## Li2Sc2Hf2N5 in No. 164
r2SCAN results
formation energy per atom: -1.78 eV/atom

## BaNH (barium imide) in No. 52
HSE06 results
mean atomic volume: 16.9 Å³ per atom